Calculated properties

Calculations on CaRuO4 (space group I41/a) (+1% biaxial strain in the (001) plane, other dimensions held) with r2SCAN0 yield a magnetic moment per atom of 0.00 μB per atom.
With DFT-LDA, we obtain for Na₂RuBr₆ (space group #148) a magnetic moment per atom of 0.22 μB per atom.
With DFT-LDA, we obtain for FeCo₂AlC (space group #123) (+1% biaxial strain in the (100) plane) a magnetic moment per atom of 0.13 μB per atom.
With DFT (PBEsol), we obtain for PrMn₂Ge₂ (space group #139) (remark: doubtful: the run may have ended in a false, metastable or unconverged electronic or spin state) a magnetic moment per atom of 1.14 μB per atom. In the lab, PrMn2Ge2 (I4/mmm) shows a saturation moment per atom of 1.18 μB (single crystal, 0 K, magnetization).